{"formula": "ScGaAlN3", "sg": "P3m1", "xc": "HSE06", "calculated Eg^dir [eV]": 3.731}
{"formula": "LiNbO3-type MgTiO3", "sg": "R3c", "experiment": "MgTiO3 (geikielite, R-3): band gap 3.7 eV", "xc": "HSE06", "calculated energy gap [eV]": 5.15}
{"formula": "In5GaSbBi5", "sg": "Pmm2, no. 25", "xc": "PBE+D3(BJ)", "mean atomic volume [Å3/atom]": 28.5}
{"formula": "ZrTiH2", "sg": "Pmm2, no. 25", "xc": "PBE", "density of states within about 0.4 eV of the Fermi energy [states/eV per atom]": 0.646}
{"formula": "Ta12Pt2AgAl", "sg": "P2/m, no. 10", "xc": "LAK", "density of states within about 0.4 eV of the Fermi energy [states/eV per atom]": 0.832}
{"formula": "BiSb3Te6", "sg": "Cm", "xc": "PBE+D3", "mean atomic volume [Å3/atom]": 33.4}
{"formula": "Ti2AlSe4", "sg": "Fd-3m, no. 227", "case": "at a pressure of 9 GPa", "xc": "PBEsol", "density of states within about 0.4 eV of the Fermi energy [states/eV per atom]": 0.710, "spin polarization near the Fermi level [%]": 6.15}
{"formula": "Ta2TiVC4", "sg": "P2/m", "case": "+2% biaxial strain in the (010) plane", "xc": "PBEsol", "density of states within about 0.2 eV of the Fermi energy [states/eV per atom]": 0.398, "strain energy [meV/atom]": 16.00, "mean biaxial stress (tension positive) [GPa]": 12.60}